Calculations on a (100) slab of AlB₂As₃ [I4̄m2] (d_slab = 8.9 Å) with rSCAN (remark: doubtful) yield a vacuum work function of 4.82 eV. Calculations on a (010) slab of PbCd₂SeTe₂ [Cm] (d_slab = 11.3 Å) with HSE12s yield an EA of 3.41 eV.